- tetragonal BeGeSb2 in I-42d: r²SCAN+rVV10 and r²SCAN mean electronic permittivity 14.20
- tetragonal AgCd2InS4 in I-42m: r²SCAN+rVV10 mean phonon frequency (Ag) 69 cm-1, mean phonon frequency (Cd) 98 cm-1, mean phonon frequency (In) 126 cm-1, mean phonon frequency (S) 252 cm-1
- tetragonal Ba2Sb in I4/mmm: DFT-r2SCAN highest phonon energy 14 meV
- trigonal SrRhTeO6 in P312: DFT-r2SCAN net magnetic moment 0.11 μB/atom
- tetragonal FeTa2O6 in P4_2/mnm, temp. 600 K: r²SCAN+U lattice thermal conductivity 3.4 W/(m K), isotopically pure lattice thermal conductivity 3.4 W/(m K), lattice thermal conductivity in 100 nm grains 2.9 W/(m K), lattice thermal diffusivity 1.0 mm²/s, isochoric heat capacity 3.29 MJ/(m³ K), heat capacity weighted anharmonic linewidth percent of frequency 7.2
- half-Heusler MgCuBi in F-43m: DFT-r2SCAN resistivity rise at 300 K 0.35 % per K, resistivity at 77 K 3.4 μΩ cm, resistivity of 8nm wire along best of three axes at 300 K 53 μΩ cm, current weighted mean free path at 300 K 21 nm, Drude lifetime at 300 K 25 fs, electronic thermal conductivity by Wiedemann Franz at 300 K 41 W/(m K)
- orthorhombic Mg2CoV2O8 in Cmce, temp. 600 K: r²SCAN+U frequency below which heat is carried (50%) 80 cm-1, frequency below which heat is carried (90%) 221 cm-1
- tetragonal La2Pt2O5 in P4_2/m, temp. 600 K: DFT-r2SCAN cubic forces at classical thermal displacements percent of harmonic 23, four phonon percent of heat carrying phonons scattering 8, tunnelling percent of conductivity 9
- orthorhombic SrCuScSe2S in Cmcm, temp. 300 K: DFT-r2SCAN lattice thermal conductivity 3.0 W/(m K), isotopically pure lattice thermal conductivity 3.0 W/(m K), lattice thermal conductivity in 100 nm grains 2.3 W/(m K), lattice thermal diffusivity 1.7 mm²/s, isochoric heat capacity 1.81 MJ/(m³ K), heat capacity weighted anharmonic linewidth percent of frequency 2.4
- tetragonal La4YN5 in I4, conduction-band electrons: r²SCAN + spin-orbit coupling (remark: The undoped crystal's own electrons and holes change the coefficient by 10 μV/K or more up to 10¹⁸ per cm³ at 600 K and up to 10¹⁹ at 900 K, and the second set's often at heavier doping and lower temperature too. Those values hang on the gap, and on giving electrons and holes the same relaxation time. r2SCAN usually makes a gap too narrow. HSE06 gives these bands a gap of 0.92 eV) Seebeck coefficient at 300 K (doping 1e+18 per cm³) -368 μV/K, Seebeck coefficient at 300 K (doping 1e+19 per cm³) -182 μV/K, Seebeck coefficient at 300 K (doping 1e+20 per cm³) -56 μV/K
- rhombohedral NaSr3BiO6 in R-3c: DFT-r2SCAN vibrational free energy (50 K) 49 meV/atom, vibrational free energy (100 K) 47 meV/atom, vibrational free energy (200 K) 34 meV/atom, vibrational free energy (298 K) 12 meV/atom, vibrational free energy (600 K) -95 meV/atom, vibrational free energy (1000 K) -294 meV/atom
- orthorhombic AgMgPt2O6 in Cmmm, temp. 600 K: DFT-r2SCAN cubic forces at classical thermal displacements percent of harmonic 18, four phonon percent of heat carrying phonons scattering 18, tunnelling percent of conductivity 5
- rhombohedral Hf2ZrC2 in R-3m: PBEsol + spin-orbit coupling highest phonon energy 79 meV
- triclinic Ni7PdSi8 in P-1, temp. 600 K: DFT-r2SCAN (remark: metallic, and in good metals electrons carry most of the heat; the lattice part leaves out scattering by electrons, so may be too high) lattice thermal conductivity 3.3 W/(m K), isotopically pure lattice thermal conductivity 3.3 W/(m K), lattice thermal conductivity in 100 nm grains 2.6 W/(m K), lattice thermal diffusivity 1.0 mm²/s, isochoric heat capacity 3.26 MJ/(m³ K), heat capacity weighted anharmonic linewidth percent of frequency 2.6
- B2AsP in P-4m2: DFT-r2SCAN largest shear thickness coupling k2 0.2 %, largest clamped film e31f 0.16 C/m², largest harvesting figure 0.33 GPa
- trigonal In2TeO6 in P321: DFT-r2SCAN (remark: signs depend on the cell's orientation) piezoelectric strain coefficient (d11) 1.1 pC/N, piezoelectric strain coefficient (d14) -1.6 pC/N